## monoclinic HfO2 (space group P21/c), S on O's site next to interstitial H, on the O site with 3 Hf neighbours at a mean 2.08 Å, net spin 0 μB at charge +3 and 1 μB at charge +2
DD-r2SCAN results
remark: it has rearranged away from the named sites; a lower electronic state was found; one charge is never the lowest (negative U); the host also self-traps holes; such values missed their lab check
vertical emission energy for radiative capture of a hole by the defect in charge state +2: 0.16 eV
vertical excitation energy from the VBM to the defect level, initial charge state +3: 5.07 eV

## 4H-silicon carbide, magnesium–magnesium defect pair (Mg_Si–Mg_Si), h and k Si sites, moment 3 μB for q = -1 and 2 μB for q = -2, metastable structure for q = -2
DD-r2SCAN results
remark: the spin is unsure; the pair isn't bound at some charges; such values missed their lab check
vertical emission energy for radiative capture of an electron by the defect in charge state -1: 1.81 eV
vertical optical transition energy for electron ionization at q = -2: 2.60 eV
vertical emission energy for radiative capture of a hole by the defect in charge state -2: 0.90 eV
vertical excitation energy from the VBM to the defect level, initial charge state -1: 1.70 eV